DFT results

the Al adatom on Al-terminated D022 Al3Ti(001) (ideal cut, lowest-energy termination) was studied in r²SCAN + transition-state theory with r²SCAN vibrations (remark: this method missed its lab check on pure metals' adatoms; uses lower magnetic states in which it wasn't relaxed), where its log10 of the defect's own diffusion coefficient in cm²/s at 300 °C equals -8.9, its log10 of the surface mass-transport diffusivity δD in cm³/s at 100 °C (stoichiometric crystal) equals -26.7, its log10 of the surface mass-transport diffusivity δD in cm³/s at 300 °C (stoichiometric crystal) equals -20.8 and its log10 of the surface mass-transport diffusivity δD in cm³/s at 400 °C (stoichiometric crystal) equals -19.2.
Within r²SCAN, an O atom (bonded to 1 In and 3 Zn; 3.63 Å from the defect) at an O vacancy (charge +2; the missing O was bonded to 2 In and 2 Zn; nearest metals In at 2.5 Å, Zn at 2.6 Å, Zn at 2.6 Å, Zn at 2.6 Å and In at 2.7 Å) in amorphous In-Ga-Zn-O (In:Ga:Zn = 5:1:6) (remark: not checked against measurements; a learned potential made the glass; without the cell's charged background, about 0.2 eV higher per unit of positive charge; with the core hole its sign may differ) is found to have an initial-state O 1s binding-energy shift (relative to its element's mean in the defect-free film) of 0.51 eV and an initial-state O 1s binding-energy shift (relative to the same atom without the defect) of 0.22 eV.
Within ωB97M(2)//PBE0-D3(BJ), the gas-phase reaction Ir(hfac)(C2H4)2 + H2 → IrH(C2H4)2 + Hhfac (hfac: hexafluoroacetylacetonato) (remark: not checked against measurements) is found to have a reaction enthalpy at 298 K of 168.9 kJ/mol.
Within harmonic transition-state theory on r²SCAN+rVV10//rev-vdW-DF2, the reaction Rh(CH2CHCHCH2)(Cp)* → Rh(Cp)* + CH2CHCHCH2* on Rh(111) (remark: the same calculation in rev-vdW-DF2 missed its lab check on barriers; DFT didn't follow the whole path; the slab's lower magnetic state isn't used) is found to have a log10 of the forward rate constant in s⁻¹ (200 °C) of 5.4, a log10 of the forward rate constant in s⁻¹ (300 °C) of 6.7, a log10 of the forward rate constant in s⁻¹ (400 °C) of 7.7, a log10 of the backward rate constant in s⁻¹ (300 °C, per site at unit coverages) of 1.3 and a log10 of the reaction probability per collision from the gas (300 °C) of 0.0.
An Al atom (bonded to 3 C, and to O of the surface) of intact adsorbed AlEt3 on Al2O3 (amorphous, 7.2 surface OH per nm²) (coverage 0.90 per nm²) was studied in r²SCAN ΔSCF on r²SCAN+rVV10 geometries (remark: not checked against measurements; one small patch, and a learned potential made the glass; the surface is metastable, as it has a lower form), where its core-level Al 2p3/2 binding-energy shift (relative to Al bonded to 3 C in gaseous AlEt3) equals -2.03 eV, its initial-state part of the Al 2p3/2 shift (relative to Al bonded to 3 C in gaseous AlEt3) equals -1.13 eV and its final-state (screening) part of the Al 2p3/2 shift (relative to Al bonded to 3 C in gaseous AlEt3) equals -0.90 eV.
Within r²SCAN on PBEsol geometries, a random distribution of S on the C sublattice of tantalum carbide (#225) (2.9 per 100 lattice sites, or 6% of the C sites) is found to have a rough share of the projected density of states at the Fermi level (on Ta) of 86 %, a rough share of the projected density of states at the Fermi level (on C) of 14 % and a rough share of the projected density of states at the Fermi level (on S) of 1 %.
Within PBE0-D3(BJ), gaseous LaMeCl2 is found to have a La-C distance (centre to ligand) of 2.421 Å, a La-Cl distance (centre to ligand) of 2.588 Å, an intrinsic atomic orbital charge on the central La of 1.22 e and a Bader charge on the central La of 2.03 e.
Within scalar-relativistic r²SCAN, an isolated pair of neutral Zr and Pb atoms (lowest electronic state found, the interaction energy over the bare nuclei's repulsion) (remark: not checked against measurements) is found to have a screening function (0.35 Å apart) of 0.0815, a screening function (0.4 Å apart) of 0.0642, a screening function (0.45 Å apart) of 0.0506, a screening function (0.5 Å apart) of 0.0402, a screening function (0.6 Å apart) of 0.0266 and a screening function (0.7 Å apart) of 0.0183.
oxygen vacancy in amorphous In–Ga–Zn–O (In:Ga:Zn = 4:2:3) (168-atom sample no. 1, Fermi level at the conduction band minimum, against ½O2) was studied in DD-PBE0 (remark: a learned potential made the glass; not checked against measurements; corrected for the glass's own relaxation), where its formation energy at the most stable site (charge +2) equals 2.64 eV.
An O atom (bonded to 2 In and 2 Ga; 3.26 Å from the defect) at interstitial H (charge -1; as a hydroxyl; nearest metals Ga at 2.3 Å, In at 2.8 Å, In at 2.9 Å, In at 3.2 Å and In at 3.3 Å) in am-InGaZnO4 was studied in LAK on r²SCAN geometries (remark: such values missed their lab check; a learned potential made the glass; it may ionize in a larger cell; metals trap two of the electrons, and in HSE06 such forms are almost never as stable as charge +1), where its quadrupole coupling C_Q of ¹⁷O equals 2.23 MHz.
S on Si's site in diamond cubic Si (Fd-3m) (net spin 1 μB at charge +1 and 0 μB at charge 0) was studied in HSE06, where its mass-weighted displacement ΔQ between the charge states (+1/0) equals 0.35 amu^½ Å and its largest displacement of an atom between the charge states (+1/0) equals 0.02 Å.
a wurtzite AlN(0001) slab between two VN(110) contacts held at equal potential (8 cation planes thick, rock-salt VN strained to fit the film, abrupt single-domain model) was studied in PBEsol on r²SCAN+rVV10 geometries (remark: not checked against measurements; the electrode is strained by up to 7.3%; an electrode reconstructed), where its out-of-plane electric field in the film (negative if it opposes the polarization) equals -2.5 MV/cm.
Within ωB97M-V//ωB97X-D3(BJ), the gas-phase dissociative ionization e⁻ + SiFClBr → SiClBr⁺ + F + 2 e⁻ (remark: not checked against measurements) is found to have a thermochemical threshold energy at 0 K of 13.93 eV.
An ordered monolayer of the amine C12H27N (R-NH2 → RNH2*, R = dodecyl) on adsorbate-free Ru(0001) surface (3.97 molecules per nm², 1 per cell) was studied in BEEF-vdW on rev-vdW-DF2 geometries (remark: this kind of calculation missed its lab check; such changes were mostly too negative), where its change in work function on coating equals -2.60 eV.
an unsupported 6-cation-layer (001) slab cleaved from ferroelectric o-ZrO2 (Pca21) (polar axis c, 1×2 cell, with 2 × (OH⁻ added on the positive face and H⁺ added on the negative face) per 53 Å² cell) was studied in one-shot HSE06 on r²SCAN+rVV10 orbitals and geometries (remark: this method missed its lab check; sensitive to the arrangement of H; the k-mesh can miss a band edge), where its ionisation energy (from the bulk band edge, polarization's positive face) equals 7.49 eV and its ionisation energy (from the bulk band edge, polarization's negative face) equals 6.57 eV.
An In atom (bonded to 5 O; to 6 O without the defect; 2.13 Å from the defect) at an O vacancy (charge 0; the missing O was bonded to 3 In and 1 Zn; nearest metals Zn at 1.7 Å, In at 2.1 Å, In at 2.1 Å, In at 2.6 Å and In at 3.5 Å) in amorphous In-Ga-Zn-O (In:Ga:Zn = 2:1:1) was studied in r²SCAN (remark: not checked against measurements; a learned potential made the glass; with the core hole its sign may differ), where its initial-state In 1s binding-energy shift (relative to its element's mean in the defect-free film) equals -0.01 eV and its initial-state In 1s binding-energy shift (relative to the same atom without the defect) equals 0.34 eV.